Calculated properties

At the DFT (r2SCAN) level, Ga substituting for Mg in geikielite (MgTiO3) in R-3 (1 in 8) shows a computed widest gap in the density of states around E_F of 3.805 eV and a computed occupied-unoccupied gap of 0.035 eV. Experiment gives undoped MgTiO3 (geikielite, R-3) a band gap of 3.7 eV.